Simulation summary

At the PW6B95-D3(BJ)//ωB97X-D3(BJ) level, the reactant complex of the gas-phase abstraction Ru(C6H6)(chd) + F → Ru(cyclo[CH2CHCHCHCHCH])(C6H6) + HF (doublet; chd: 1,3-cyclohexadiene) (remark: not checked against measurements) shows a ΔH(298 K) relative to separated reactants of -237.0 kJ mol⁻¹.

According to PBE0-D3(BJ)//ωB97X-D3(BJ), the reactant complex of the gas-phase reaction Ru(acac)2(CO) + cyclo[NHSiH2NHSiH2] → RuH(cyclo[NSiH2NHSiH2])(acac)2(CO) (singlet; second reactant: a molecular model of a silazane ring of two Si; surface modeled: silicon nitride; acac: acetylacetonate) (remark: not checked against measurements; a structure keeps a stray imaginary mode) has a ΔH(298 K) relative to separated reactants of -104.8 kJ mol⁻¹.

According to PW6B95-D3(BJ)//ωB97X-D3(BJ), the reactant complex of the gas-phase ligand exchange TaH2(CH3O)3 + AlH3 → TaH3(CH3O)2 + AlH2(CH3O) (singlet) (remark: not checked against measurements) has a ΔH(298 K) relative to separated reactants of -156.8 kJ mol⁻¹.

At the PBE0-D3(BJ)//ωB97X-D3(BJ) level, the product complex of the gas-phase reaction HfCp2Cl2 + Si(OSiH3)3 → HfCp2Cl + SiCl(OSiH3)3 (doublet; second reactant: a molecular model of an E′ centre, which is a threefold Si with an unpaired electron; surface modeled: silica) (remark: not checked against measurements; strong spin-orbit coupling is left out) shows a ΔH(298 K) relative to separated reactants of -77.5 kJ mol⁻¹.